Calculated properties

r2SCAN+DMFT at 600 K with no U on the anions predicts that trigonal CaRu₂O₆ [No. 162] (remark: as a metal, which may be false) has an optical spectral weight ratio SW_DMFT/SW_band (0.5 eV cutoff) of 113 %, a DMFT luminous transmittance of a 10 nm thick film of 75.1 %, a solar absorptance αs of the smooth metallic surface (DMFT) of 66 %, a DMFT absorption coefficient at 633 nm of 8.1 per μm, a DMFT reflectance at 633 nm of 12 % and a paramagnetic gap from the DMFT optics calculation of 0.0 eV.